Crystal  Symmetry  System  Method  Remark  Bulk modulus K [GPa]
Cs2NaGaBr6  No. 225  keeping the Cs2NaInBr6 lattice  BEEF-vdW  -  12
MnCo3  No. 187  -  rVV10  doubtful  213
Co2Al3  No. 164  -  PBEsol  -  150
Be2HgZnS4  No. 8  -  MACE-MPA-0 (machine-learned potential)  -  71
Mg5PbSSe5  R3  -  PET-MAD-S 1.6 (machine-learned potential)  -  43
Ag3P  No. 221  -  HISS  -  46
MnFe3Al2  Cmmm  -  PET-OMat-S (machine-learned potential)  -  144
ScPtAgAl  No. 216  -  r2SCAN  -  138